DFT results

compound	case	theory	remark	E_a relative to separately adsorbed reactants [eV]
reaction Rh(CH2CHCHCH2)(Cp)* + O* → Rh(Cp)* + CH2CHCHCH2O* on Rh(211) precovered with 7.9 O per nm²	1.78 nm² cell	rev-vdW-DF2	this method missed its lab check on clean surfaces' barriers; the layer rearranges into a higher form than its reference, and a lower one may exist	2.12
reaction ZrCp2Cl2* + H* → ZrCpCl2* + CpH* on Al-terminated D023-ZrAl3(110)	-	optB88-vdW//rev-vdW-DF2	the same calculation in rev-vdW-DF2 missed its lab check; a lower path, on which other bonds change too, may exist; only an estimate, as no saddle converged	1.56